Formula	Functional	Remark	Result
SiGe (Ge content 90.625%)/AlAs interface (substrate: Ge(110))	HSE06 with spin–orbit coupling	-	valence band offset (Si$_{0.09375}$Ge$_{0.90625}$ relative to AlAs) 1.215 eV; calculated bandgap of Si$_{0.09375}$Ge$_{0.90625}$ 0.749 eV; calculated bandgap of AlAs 1.967 eV
SiGe (Ge content 96.875%)/AlPSb (Sb content 43.75%) interface (substrate: MgS$_{0.9375}$Se$_{0.0625}$(110))	HSE06 with spin–orbit coupling	-	valence band offset (Si$_{0.03125}$Ge$_{0.96875}$ relative to AlP$_{0.5625}$Sb$_{0.4375}$) 0.751 eV; calculated bandgap of Si$_{0.03125}$Ge$_{0.96875}$ 0.674 eV; calculated bandgap of AlP$_{0.5625}$Sb$_{0.4375}$ 1.206 eV
AlAsSb (Sb content 56.25%)/MgSeTe (Te content 12.5%) interface (substrate: InP(110))	HSE06 with spin–orbit coupling	-	valence band offset (AlAs$_{0.4375}$Sb$_{0.5625}$ relative to MgSe$_{0.875}$Te$_{0.125}$) 1.745 eV; calculated bandgap of AlAs$_{0.4375}$Sb$_{0.5625}$ 1.399 eV; calculated bandgap of MgSe$_{0.875}$Te$_{0.125}$ 3.084 eV
β-Al$_{0.25}$In$_{0.5}$Ga$_{1.25}$O$_3$/β-Al$_{0.25}$In$_{0.25}$Ga$_{1.5}$O$_3$ interface (substrate: β-In$_{0.5}$Ga$_{1.5}$O$_3$(010))	a dielectric-dependent hybrid with spin–orbit coupling	this method failed a lab check: barrier for holes	valence band offset (β-Al$_{0.25}$In$_{0.5}$Ga$_{1.25}$O$_3$ relative to β-Al$_{0.25}$In$_{0.25}$Ga$_{1.5}$O$_3$) 0.058 eV
β-(Al$_{0.25}$Ga$_{0.75}$)$_2$O$_3$/β-Al$_{0.5}$In$_{0.25}$Ga$_{1.25}$O$_3$ interface (substrate: β-Ga$_2$O$_3$(−201))	a dielectric-dependent hybrid with spin–orbit coupling	this method failed a lab check: barrier for holes	valence band offset (β-(Al0.25Ga0.75)2O3 relative to β-Al0.5In0.25Ga1.25O3) -0.164 eV
SrZr0.25Ge0.75O3/CaGeO3 on YGaO3(001)	a dielectric-dependent hybrid with spin–orbit coupling	-	valence band offset (SrZr$_{0.25}$Ge$_{0.75}$O$_3$ relative to CaGeO$_3$) 0.035 eV; calculated bandgap of SrZr$_{0.25}$Ge$_{0.75}$O$_3$ 5.046 eV; calculated bandgap of CaGeO$_3$ 4.252 eV
AlGaAs (Al content 18.75%)/Ge interface (substrate: GaAs(110))	HSE06 with spin–orbit coupling	-	valence band offset (Al$_{0.1875}$Ga$_{0.8125}$As relative to Ge) -0.722 eV; calculated bandgap of Al$_{0.1875}$Ga$_{0.8125}$As 1.534 eV; calculated bandgap of Ge 0.711 eV
CaZr0.75Ti0.25O3/LaGaO3 on GdScO3(001)	a dielectric-dependent hybrid with spin–orbit coupling	-	valence band offset (CaZr$_{0.75}$Ti$_{0.25}$O$_3$ relative to LaGaO$_3$) -0.236 eV; calculated bandgap of CaZr$_{0.75}$Ti$_{0.25}$O$_3$ 4.996 eV; calculated bandgap of LaGaO$_3$ 5.561 eV
β-(Al$_{0.375}$Ga$_{0.625}$)$_2$O$_3$/β-(Al$_{0.625}$Ga$_{0.375}$)$_2$O$_3$ interface (substrate: β-Ga$_2$O$_3$(010))	a dielectric-dependent hybrid with spin–orbit coupling	this method failed a lab check: barrier for holes	valence band offset (β-(Al0.375Ga0.625)2O3 relative to β-(Al0.625Ga0.375)2O3) 0.069 eV
Sr0.5Pb0.5ZrO3/PbHfO3 on Sr0.5Pb0.5ZrO3(001)	a dielectric-dependent hybrid with spin–orbit coupling	-	valence band offset (Sr$_{0.5}$Pb$_{0.5}$ZrO$_3$ relative to PbHfO$_3$) 0.042 eV; calculated bandgap of Sr$_{0.5}$Pb$_{0.5}$ZrO$_3$ 4.310 eV; calculated bandgap of PbHfO$_3$ 3.394 eV
β-Al0.75In0.25GaO3/β-AlGaO3 on β-Ga2O3(010)	a dielectric-dependent hybrid with spin–orbit coupling	this method failed a lab check: barrier for holes	valence band offset (β-Al$_{0.75}$In$_{0.25}$GaO$_3$ relative to β-AlGaO$_3$) 0.026 eV
Zn$_{0.4375}$Mg$_{0.5625}$S$_{0.25}$Se$_{0.75}$/Ge interface (substrate: Ge(110))	HSE06 with spin–orbit coupling	-	valence band offset (Zn$_{0.4375}$Mg$_{0.5625}$S$_{0.25}$Se$_{0.75}$ relative to Ge) -2.136 eV; calculated bandgap of Zn$_{0.4375}$Mg$_{0.5625}$S$_{0.25}$Se$_{0.75}$ 3.077 eV; calculated bandgap of Ge 0.716 eV
NaNbO$_3$/AgNbO$_3$ interface (substrate: AgNbO$_3$(001))	a dielectric-dependent hybrid with spin–orbit coupling	-	valence band offset (NaNbO$_3$ relative to AgNbO$_3$) -0.817 eV; calculated bandgap of NaNbO$_3$ 3.392 eV; calculated bandgap of AgNbO$_3$ 2.263 eV
PbZr$_{0.25}$Hf$_{0.75}$O$_3$/Sr$_{0.5}$Pb$_{0.5}$SnO$_3$ interface (substrate: PbZr$_{0.5}$Hf$_{0.5}$O$_3$(001))	a dielectric-dependent hybrid with spin–orbit coupling	-	valence band offset (PbZr$_{0.25}$Hf$_{0.75}$O$_3$ relative to Sr$_{0.5}$Pb$_{0.5}$SnO$_3$) 0.358 eV; calculated bandgap of PbZr$_{0.25}$Hf$_{0.75}$O$_3$ 3.446 eV; calculated bandgap of Sr$_{0.5}$Pb$_{0.5}$SnO$_3$ 3.132 eV
KNb$_{0.25}$Sb$_{0.75}$O$_3$/YGa$_{0.25}$Lu$_{0.75}$O$_3$ interface (substrate: LaScO$_3$(001))	a dielectric-dependent hybrid with spin–orbit coupling	-	valence band offset (KNb$_{0.25}$Sb$_{0.75}$O$_3$ relative to YGa$_{0.25}$Lu$_{0.75}$O$_3$) -0.756 eV; calculated bandgap of KNb$_{0.25}$Sb$_{0.75}$O$_3$ 2.636 eV; calculated bandgap of YGa$_{0.25}$Lu$_{0.75}$O$_3$ 5.822 eV
Al0.625Ga0.375N/AlN on GaN(0001)	HSE06 with spin–orbit coupling	this method failed a lab check: barrier for holes	valence band offset (Al$_{0.625}$Ga$_{0.375}$N relative to AlN) 0.152 eV
InAsSb (Sb content 93.75%)/CdMgTe (Cd content 93.75%) interface (substrate: InSb(110))	HSE06 with spin–orbit coupling	a layer has next to no gap	valence band offset (InAs$_{0.0625}$Sb$_{0.9375}$ relative to Cd$_{0.9375}$Mg$_{0.0625}$Te) 0.746 eV; calculated bandgap of InAs$_{0.0625}$Sb$_{0.9375}$ -0.047 eV; calculated bandgap of Cd$_{0.9375}$Mg$_{0.0625}$Te 1.359 eV
InAs/Zn$_{0.4375}$Cd$_{0.5625}$S$_{0.3125}$Te$_{0.6875}$ interface (substrate: GaSb(110))	HSE06 with spin–orbit coupling	-	valence band offset (InAs relative to Zn$_{0.4375}$Cd$_{0.5625}$S$_{0.3125}$Te$_{0.6875}$) 0.304 eV; calculated bandgap of InAs 0.253 eV; calculated bandgap of Zn$_{0.4375}$Cd$_{0.5625}$S$_{0.3125}$Te$_{0.6875}$ 1.356 eV
BaZr0.25Sn0.75O3/PbHf0.75Sn0.25O3 on BaZr0.25Sn0.75O3(001)	a dielectric-dependent hybrid with spin–orbit coupling	-	valence band offset (BaZr$_{0.25}$Sn$_{0.75}$O$_3$ relative to PbHf$_{0.75}$Sn$_{0.25}$O$_3$) -1.172 eV; calculated bandgap of BaZr$_{0.25}$Sn$_{0.75}$O$_3$ 4.646 eV; calculated bandgap of PbHf$_{0.75}$Sn$_{0.25}$O$_3$ 3.145 eV
MgZnO (Mg content 25%)/ZnO interface (substrate: GaN(10−10))	HSE06 with spin–orbit coupling	this method failed a lab check: barrier for holes	valence band offset (Mg$_{0.25}$Zn$_{0.75}$O relative to ZnO) -0.237 eV
La$_{0.5}$Y$_{0.5}$Ga$_{0.25}$Sc$_{0.75}$O$_3$/LaScO$_3$ interface (substrate: La$_{0.5}$Y$_{0.5}$Ga$_{0.25}$Sc$_{0.75}$O$_3$(001))	a dielectric-dependent hybrid with spin–orbit coupling	-	valence band offset (La$_{0.5}$Y$_{0.5}$Ga$_{0.25}$Sc$_{0.75}$O$_3$ relative to LaScO$_3$) -0.046 eV; calculated bandgap of La$_{0.5}$Y$_{0.5}$Ga$_{0.25}$Sc$_{0.75}$O$_3$ 6.503 eV; calculated bandgap of LaScO$_3$ 6.209 eV
PbTi$_{0.25}$Ge$_{0.75}$O$_3$/La$_{0.5}$Bi$_{0.5}$AlO$_3$ interface (substrate: La$_{0.5}$Bi$_{0.5}$AlO$_3$(001))	a dielectric-dependent hybrid with spin–orbit coupling	-	valence band offset (PbTi$_{0.25}$Ge$_{0.75}$O$_3$ relative to La$_{0.5}$Bi$_{0.5}$AlO$_3$) 0.714 eV; calculated bandgap of PbTi$_{0.25}$Ge$_{0.75}$O$_3$ 2.724 eV; calculated bandgap of La$_{0.5}$Bi$_{0.5}$AlO$_3$ 4.173 eV
β-Al0.75In0.5Ga0.75O3/β-Ga2O3 on β-Al0.75In0.5Ga0.75O3(001)	a dielectric-dependent hybrid with spin–orbit coupling	this method failed a lab check: barrier for holes	valence band offset (β-Al$_{0.75}$In$_{0.5}$Ga$_{0.75}$O$_3$ relative to β-Ga$_2$O$_3$) 0.005 eV
β-Al1.5Ga0.5O3/β-Al0.5Ga1.5O3 on β-Al0.5Ga1.5O3(001)	a dielectric-dependent hybrid with spin–orbit coupling	this method failed a lab check: barrier for holes	valence band offset (β-Al$_{1.5}$Ga$_{0.5}$O$_3$ relative to β-Al$_{0.5}$Ga$_{1.5}$O$_3$) -0.270 eV